Calculated properties

Formula; Space group; Case; Functional; Result
monoclinic HgMoO4; C2/c, No. 15; uniaxially strained by +2.4% along [100], zero transverse strain; PET-OMat-S (machine-learned potential); "E(ε) − E(0) 5.411 meV atom⁻¹; uniaxial stress (+ tensile, − compressive) 4.799 GPa"
Li2NaTaS4; P-42m; +4.5% biaxial strain in the (001) plane, other dimensions held; LDA; "E(ε) − E(0) 10.40 meV atom⁻¹; mean in-plane stress σ_∥ (positive = tensile) 1.143 GPa"
3R-MoSe2; -; uniaxially strained by -2% along [11-20]; LDA; "E(ε) − E(0) 4.578 meV atom⁻¹; uniaxial stress (+ tensile, − compressive) -3.819 GPa"
orthorhombic KSnH; Ama2, No. 40; biaxially strained by -3% in the (001) plane; r²SCAN; "E(ε) − E(0) 6.163 meV atom⁻¹; mean in-plane stress σ_∥ (positive = tensile) -1.218 GPa"
orthorhombic InAl2NP2; Imm2, No. 44; (001) biaxial strain, ε_∥ = +3%, ε_⊥ = 0; PET-OMat-S (machine-learned potential); "E(ε) − E(0) 19.78 meV atom⁻¹; mean in-plane stress σ_∥ (positive = tensile) 5.340 GPa"
rhombohedral Zn2Ga3AlO8; R-3m, No. 166; biaxially strained by +3% in the (0001) plane; SevenNet-l3i5 (machine-learned potential); "E(ε) − E(0) 19.82 meV atom⁻¹; mean in-plane stress σ_∥ (positive = tensile) 9.623 GPa"
rhombohedral MgZn4Se3Te2; R3m, No. 160; (0001) biaxial strain, ε_∥ = +2%, ε_⊥ = 0; PET-OMat-S (machine-learned potential); "E(ε) − E(0) 6.822 meV atom⁻¹; mean in-plane stress σ_∥ (positive = tensile) 1.945 GPa"
rhombohedral Ga5N2As2Sb; R3m, No. 160; biaxially strained by +1% in the (0001) plane; SevenNet-0 (machine-learned potential); "E(ε) − E(0) 1.226 meV atom⁻¹; mean in-plane stress σ_∥ (positive = tensile) 1.004 GPa"
cubic Rh4Sn3Pb5; P-43m, No. 215; uniaxially strained by +2.4% along [110]; AM05; "E(ε) − E(0) 1.733 meV atom⁻¹; uniaxial stress (+ tensile, − compressive) 1.261 GPa"
monoclinic Cd2Sn2P3Sb; C2, No. 5; biaxially strained by +3% in the (010) plane; PET-OMat-S (machine-learned potential); "E(ε) − E(0) 10.40 meV atom⁻¹; mean in-plane stress σ_∥ (positive = tensile) 1.841 GPa"
O1-NiO2; P-3m1, No. 164; uniaxially strained by +1.5% along [1-100]; r2SCAN+D3(BJ); "E(ε) − E(0) 2.281 meV atom⁻¹; uniaxial stress (+ tensile, − compressive) 5.242 GPa"
RbF2; I4/mmm; +1% uniaxial strain along [100]; SevenNet-l3i5 (machine-learned potential); "E(ε) − E(0) 0.198 meV atom⁻¹; uniaxial stress (+ tensile, − compressive) 0.316 GPa"
orthorhombic In2Ga2AsSb3; Pmm2, No. 25; biaxially strained by -1% in the (100) plane; SevenNet-0 (machine-learned potential); "E(ε) − E(0) 1.202 meV atom⁻¹; mean in-plane stress σ_∥ (positive = tensile) -0.605 GPa"
delafossite AgGaO2; R-3m, No. 166; biaxially strained by -1% in the (0001) plane; r²SCAN; "E(ε) − E(0) 2.689 meV atom⁻¹; mean in-plane stress σ_∥ (positive = tensile) -3.392 GPa"
scheelite-type SrMoO4; -; (100) biaxial strain, ε_∥ = +4.5%, ε_⊥ = 0; PBEsol; "E(ε) − E(0) 25.24 meV atom⁻¹; mean in-plane stress σ_∥ (positive = tensile) 5.591 GPa"
orthorhombic SiC; I2_12_12_1, No. 24; biaxially strained by -0.5% in the (001) plane; PBEsol; "E(ε) − E(0) 0.524 meV atom⁻¹; mean in-plane stress σ_∥ (positive = tensile) -1.497 GPa"
rhombohedral ordered In0.5Al0.5Sb; R3m, No. 160; biaxially strained by +1.5% in the (0001) plane; LDA; "E(ε) − E(0) 4.626 meV atom⁻¹; mean in-plane stress σ_∥ (positive = tensile) 1.534 GPa"
hafnon (HfSiO4); -; uniaxially strained by +1.5% along [001], zero transverse strain; SevenNet-l3i5 (machine-learned potential); "E(ε) − E(0) 3.391 meV atom⁻¹; uniaxial stress (+ tensile, − compressive) 6.500 GPa"
Hg2Zn3SSe4; R3m; +1.2% biaxial strain in the (11-20) plane; Stillinger-Weber (force field); "E(ε) − E(0) 2.319 meV atom⁻¹; mean in-plane stress σ_∥ (positive = tensile) 1.270 GPa"
orthorhombic Fr2CuAgTiS4; C222, No. 21; uniaxially strained by -2% along [010]; PBEsol; "E(ε) − E(0) 1.295 meV atom⁻¹; uniaxial stress (+ tensile, − compressive) -0.822 GPa"
tetragonal TiGeO4; I-4m2, No. 119; (001) biaxial strain, ε_∥ = +2%, ε_⊥ = 0; r²SCAN; "E(ε) − E(0) 11.68 meV atom⁻¹; mean in-plane stress σ_∥ (positive = tensile) 8.575 GPa"
rhombohedral BeZnSe2; R3m, No. 160; uniaxially strained by +3% along [0001], zero transverse strain; r²SCAN; "E(ε) − E(0) 7.841 meV atom⁻¹; uniaxial stress (+ tensile, − compressive) 4.220 GPa"
orthorhombic KNa2P; Pmmn, No. 59; biaxially strained by +1.5% in the (001) plane; r²SCAN; "E(ε) − E(0) 1.300 meV atom⁻¹; mean in-plane stress σ_∥ (positive = tensile) 0.493 GPa"
cubic ordered Al0.75In0.25Se; Pm-3m, No. 221; uniaxially strained by -0.8% along [110]; TM; "E(ε) − E(0) 0.141 meV atom⁻¹; uniaxial stress (+ tensile, − compressive) -0.237 GPa"